formula & space group & theory & result \\
\hline
Tl3NpF8 & Pm-3m & r²SCAN & n-type DOS effective mass 7.0 m_0; electron effective density of states (Nc) at 300 K 4.6e+20 per cm³; energy distance to the next-lowest conduction band with the same spin orientation 0.37 eV; effective mass (holes) 4.1 m_0; hole DOS mass m_dh 5.6 m_0; effective density of states in the valence band at 300 K 3.4e+20 per cm³ \\
Li2Tl2USe4 & C2/m & r2SCAN+rVV10 & n-type DOS effective mass 3.6 m_0; electron effective density of states (Nc) at 300 K 1.7e+20 per cm³; energy distance to the next-lowest conduction band with the same spin orientation 0.15 eV; opposite-spin CB edge relative to the overall CB minimum 0.83 eV; effective mass (holes) 2.9 m_0; hole DOS mass m_dh 4.6 m_0 \\